First-principles data

With r2SCAN shifted to the HSE06 gap, we obtain for sodalite-type Li4Be3(AsO4)3Cl a refractive index at long wavelengths of 1.62, an electronic permittivity of 2.62, a refractive index at 589 nm of 1.63, a Abbe number of 61, an onset of direct absorption at 1 per μm of 6.63 eV and a calculated onset above band gap of 0.02 eV.
Calculations on tetragonal C4H6FN3Zn (space group I-42d, No. 122) with r2SCAN+rVV10 yield a bulk over shear modulus of 3.62, a longitudinal sound speed of 5.08 km/s, a transverse sound speed of 2.28 km/s, a mean sound speed of 2.57 km/s, a Debye temperature of 361 K and a minimum lattice thermal conductivity of 1.2 W/(m K).